Computed values

## vitreous WO3, reaction W-O + H2O → W-OH + H-O of one molecule with one W-O bond, post-reaction structure for one scissile bond (1.76 Å, chosen for a low TS), attacked W center bound to 5 O, leaving-group O to 2 W at 126° to the scissile bond
r2SCAN+rVV10 results
remark: a learned potential made the glass; other bonds change too; its cells are open ones, with large voids
partial charge of the attacked tungsten from Bader analysis: 3.04 e
Bader charge of the leaving oxygen: -1.32 e
Bader charge q of the O from the incoming molecule: -1.16 e
AIM charge on the hydrogen atom being transferred: 0.64 e